Simulation summary

Interstitial copper at a (0001) single Shockley-type stacking fault, (4,2) in Zhdanov notation, in SiC (silicon carbide) [P6₃mc, No. 186] (6H polytype, Zhdanov stacking sequence running towards the silicon face, in the +1 charge state) was studied in r2SCAN (remark: not checked against measurements), where its segregation energy (on the lowest site near the fault's middle, negative if bound, from the side of the polar fault on which the guest's energy is lower) equals -0.003 eV.

Within RPBE on r²SCAN geometries, Cr substituting for Ti at the unstable stacking fault for 1/3[1̄21̄0] slip on (101̄0) in Ti (titanium) [P6₃/mmc, No. 194] (remark: not checked against measurements) is found to have a segregation energy (on the site nearest the fault plane, negative if bound) of -0.072 eV.

Within PBEsol on r²SCAN geometries, Cu on Zn's site at the intrinsic stacking fault on (111) in ZnS [F-43m] (charge -1) (remark: not checked against measurements) is found to have a segregation energy (on the site nearest the fault plane, negative if bound, from the side of the polar fault on which the guest's energy is lower) of 0.036 eV and a segregation energy (on the lowest site near the fault, negative if bound, from the side of the polar fault on which the guest's energy is lower) of 0.001 eV.

Ta in place of one N atom 2.4 Å below the N-terminated ε-TaN(10-11) surface (Ta relaxes off the site) was studied in BEEF-vdW on rescaled rev-vdW-DF2 geometries (remark: the same calculation in rev-vdW-DF2 missed its lab check on pure metals; metastable, as a structure with a displaced host atom lies over 1 eV lower; reference state: metastable, as a structure with a displaced host atom lies over 1 eV lower), where its segregation energy (from the like site 4.8 Å deep, negative if this site is favored) equals -2.24 eV.

Within r²SCAN+rVV10 on rescaled rev-vdW-DF2 geometries, I substituting for one Si atom at a depth of 2.6 Å in Si/Ti-terminated Ti₅Si₃(0001) (remark: the same calculation in rev-vdW-DF2 missed its lab check on pure metals; the slab may have a lower magnetic state; reference state: run without spin, though it may be magnetic) is found to have a segregation energy (from the like site 5.1 Å deep, negative if this site is favored) of -0.04 eV.

Interstitial copper at a coherent (111) twin boundary in GaP (gallium phosphide) [F4̄3m, No. 216] (rotational twin, defect charge q = +1) was studied in HSE06 on r²SCAN geometries (VASP) (remark: not checked against measurements; uncertain by about 0.005 eV from the potential step across the fault), where its segregation energy (on the lowest site in the fault, negative if bound, from the side of the polar fault on which the guest's energy is lower) equals -0.014 eV.

the Si-terminated (021) surface of C49-TiSi₂ containing one S-on-Ti point defect at a depth of 4.2 Å (cell axes a < c < b, S moves off the lattice site on relaxation) was studied in BEEF-vdW on rescaled rev-vdW-DF2 geometries (remark: the same calculation in rev-vdW-DF2 missed its lab check on pure metals; the real surface would probably be partly covered by its own adatoms; reference state: metastable, as a structure with a displaced host atom lies lower), where its segregation energy (from the like site 4.5 Å deep, negative if this site is favored) equals 0.40 eV.

N on P's site at the coherent twin boundary on (111) in BP [F-43m] (a rotation twin, charge 0) was studied in PBEsol on rescaled r²SCAN geometries (VASP) (remark: not checked against measurements), where its segregation energy (on the site nearest the fault plane, negative if bound) equals 0.094 eV and its segregation energy (on the lowest site near the fault, negative if bound) equals 0.003 eV.

Substitutional As solute on the B site at a coherent (111) twin boundary in BAs (boron arsenide) [F4̄3m, No. 216] (rotational twin, defect charge q = 0) was studied in PBEsol on rescaled r²SCAN geometries (VASP) (remark: not checked against measurements), where its segregation energy (on the site nearest the fault plane, negative if bound) equals 0.051 eV and its segregation energy (on the lowest site near the fault, negative if bound) equals -0.242 eV.

Mn on W's site at the coherent twin boundary on (112) in W [Im-3m] was studied in r2SCAN (remark: not checked against measurements), where its segregation energy (on the site nearest the fault plane, negative if bound) equals -0.032 eV and its segregation energy (on the lowest site near the fault, negative if bound) equals -0.254 eV.

Within PBEsol on r²SCAN geometries, Mo on Pt's site at the coherent twin boundary on (111) in Pt [Fm-3m] (remark: not checked against measurements; the reference site may not be converged) is found to have a segregation energy (on the site nearest the fault plane, negative if bound) of -0.061 eV.

Mo replacing Zr at the metal-centered coherent twin boundary (cations on the twin plane), (111), in ZrN (zirconium nitride) [Fm3̄m, No. 225] was studied in PBEsol on r²SCAN geometries (remark: not checked against measurements; the reference site may not be converged), where its segregation energy (on the site nearest the fault plane, negative if bound) equals 0.143 eV and its segregation energy (on the lowest site near the fault, negative if bound) equals 0.060 eV.

Within r2SCAN, Pd substituting for Ta at the unstable stacking fault for 1/2[11̄1] slip on (110) in Ta (tantalum) [Im3̄m, No. 229] (remark: not checked against measurements) is found to have a segregation energy (on the site nearest the fault plane, negative if bound) of 0.094 eV, a segregation energy (on the lowest site near the fault, negative if bound) of 0.033 eV and a change in the fault energy per 1% of sites (estimated for a dilute random solution) of 10.4 mJ/m².

one substitutional Si at a first-layer N site on TiN(100) (off-site relaxation of Si) was studied in rev-vdW-DF2 (remark: this method missed its lab check on pure metals; reference state: run without spin, though it may be magnetic), where its segregation energy (from the like site 4.3 Å deep, negative if this site is favored) equals -4.22 eV.